Simulation summary

| Compound | Space group | Case | Functional | Remark | E_form [eV] |
|---|---|---|---|---|---|
| Cl3 K1 Mn1 | P2_1/m, #11 | neutral fluorine at an interstitial site (F_i), 30-atom cell, chemical potentials of the pure elements | r2SCAN+rVV10 | not the ground state; doubtful: it includes the strain energy of another functional's geometry | -2.59 |
| K2SrTa2O7 | I4/mmm | neutral O vacancy (site 1 of 3), 24-atom cell, from the pure elements | r²SCAN | - | 6.41 |
| Fe1 Pd12 Ti3 | P-6m2, #187 | neutral boron at an interstitial site (B_i), 48-atom cell, chemical potentials of the pure elements | optPBE-vdW | doubtful: it includes the strain energy of another functional's geometry | 0.81 |
| C1 Si11 | P-4m2, #115 | neutral native carbon interstitial (C_i), supercell of 48 atoms, under silicon-rich conditions | r2SCAN+D3(BJ)-ATM | - | 1.76 |
| Cd5 Se4 Te1 | I-4, #82 | neutral cadmium vacancy (V_Cd) (next to 4 Se), 30-atom cell, chemical potentials of the pure elements | GGA-PBEsol | - | 3.23 |
| marcasite FeS2 | Pnnm | neutral Fe vacancy, 24-atom cell, Fe-rich | GGA-PBEsol | - | 3.27 |
| RuPd7 | Fm-3m | neutral O interstitial, 32-atom cell, Ru-rich | MACE-MPA-0 (machine-learned potential) | - | 0.70 |
| Al1 In5 P5 Sb1 | P3m1, #156 | neutral phosphorus antisite on the indium site (P_In) (site 1 of 5), 48-atom cell, chemical potentials of the pure elements | r2SCAN+D3(BJ)-ATM | - | 2.56 |
| Ba2SrCaSe4 | P2/m | neutral Ba interstitial, 32-atom cell, from the pure elements | PBEsol+D3 | doubtful: it includes the strain energy of another functional's geometry | 1.78 |
| Cs1 La1 Te2 | R-3m, #166 | neutral tellurium vacancy (V_Te), 28-atom cell, chemical potentials of the pure elements | GGA-PBEsol | - | 3.77 |
| Au6 Ga2 Sr1 | C2/m, #12 | neutral strontium vacancy (V_Sr), 36-atom cell, chemical potentials of the pure elements | GGA-PBEsol | - | 3.70 |
| Ta3 Ti1 | P4/mmm, #123 | neutral tantalum vacancy (V_Ta) (next to 4 Ta and 4 Ti), supercell of 32 atoms, under titanium-rich conditions | GGA-PBEsol | - | 2.61 |
| AuI | C2/m | neutral Au vacancy (site 1 of 2), 32-atom cell, I-rich | HSE06+D3(BJ) | doubtful: it includes the strain energy of another functional's geometry | 0.23 |
| NbO-type MoN | - | neutral boron at an interstitial site (B_i), supercell of 24 atoms, under molybdenum-rich conditions | MACE-MPA-0 (machine-learned potential) | - | -1.95 |
| Cd1 Hg1 Se4 Zn2 | P-42m, #111 | neutral selenium vacancy (V_Se), 32-atom cell, chemical potentials of the pure elements | PET-OMAD-S (machine-learned potential) | - | 1.99 |
| Ba3 Cl2 O5 Tm2 | I4/mmm, #139 | neutral barium vacancy (V_Ba) (12-fold site), 24-atom cell, chemical potentials of the pure elements | r²SCAN | doubtful: it includes the strain energy of another functional's geometry | 7.46 |
| Hf1 S1 Te1 | P2_1/m, #11 | neutral copper at an interstitial site (Cu_i), 24-atom cell, chemical potentials of the pure elements | HSE06+D3(BJ) | doubtful: it includes the strain energy of another functional's geometry | 0.66 |
| MgLa2Ni4Sb3 | P-4m2 | neutral Sb vacancy (4-fold site), 30-atom cell, from the pure elements | HSE06 | doubtful: it includes the strain energy of another functional's geometry | 4.84 |
| Bi1 In2 Pd8 | P4/mmm, #123 | neutral indium vacancy (V_In), 33-atom cell, chemical potentials of the pure elements | r²SCAN | - | 3.60 |
| Ag1 Au7 Sb2 Sn2 | C2/m, #12 | neutral antimony vacancy (V_Sb), 24-atom cell, chemical potentials of the pure elements | BEEF-vdW | doubtful: it includes the strain energy of another functional's geometry | 0.02 |
| Au1 Ni4 Ti1 | F-43m, #216 | neutral gold vacancy (V_Au), 24-atom cell, chemical potentials of the pure elements | HSE06 | doubtful: it includes the strain energy of another functional's geometry | 2.59 |
| Al3 In3 N5 P1 | Cm, #8 | neutral nitrogen vacancy (V_N) (site 1 of 5), 36-atom cell, chemical potentials of the pure elements | r2SCAN+rVV10 | doubtful: it includes the strain energy of another functional's geometry | 3.02 |
| In2 S1 Te2 | Fdd2, #43 | neutral native sulfur interstitial (S_i), 30-atom cell, chemical potentials of the pure elements | HSE06 | doubtful: it includes the strain energy of another functional's geometry | 0.26 |
| F6 Ge1 Sr1 | R-3, #148 | neutral native fluorine interstitial (F_i), 32-atom cell, chemical potentials of the pure elements | GGA-PBEsol | - | 0.63 |